First-principles data

When the sulfur–tin complex (S_O–Sn_Si) in α-quartz O2Si [P3_221] (charge +3, spin 1/2, about C1 symmetry, nucleus: Sn with 3 O at 1.91 to 2.24 Å and 1 Si at 2.62 Å, part of the defect, 3.54 Å from the atom with the most spin) is calculated with r²SCAN on HSE06 geometries, the spin-up minus spin-down electron count in the atom's Voronoi cell is 0.001 electrons.
We ran DD-PBE0 on HSE06 geometries on the tellurium–vacancy pair (Te_Si–V_Si) in diamond cubic Si (charge 0, spin 1, about C3v symmetry, nucleus: Te with 3 Si at 2.60 Å, part of the defect, 3.53 Å from the atom with the most spin) (remark: the ground state is unsure) and found that its spin-up minus spin-down electron count in the atom's Voronoi cell is 0.030 electrons.